Crystal & System & Functional & Remark & Result \\
\hline
InGaZnO4 with an amorphous structure & O atom (neighbours Ga at 1.86 Å (which has 5 O), In at 2.14 Å (5 O), In at 2.17 Å (4 O); 3.58 Å from the defect) at an O vacancy holding one H (charge 0; as H on metal; the missing O was bonded to 1 In, 1 Ga and 1 Zn; nearest metals Ga at 1.8 Å, In at 2.0 Å, Zn at 2.5 Å, Zn at 2.8 Å and Ga at 3.6 Å) & HSE06 on r²SCAN geometries & a learned potential made the glass; it may ionize in a larger cell; this form is never the stable one in HSE06 & spin-up minus spin-down s-electron count in the atomic PAW sphere 0.008 electrons; p-orbital spin population in the atom's PAW sphere 0.059 electrons \\
SnCl3⁺ + I dissociation pathway of isolated SnCl3I⁺ & - & ωB97M-V//ωB97X-D3(BJ) & not checked against measurements & dissociation energy at 0 K 1.17 eV \\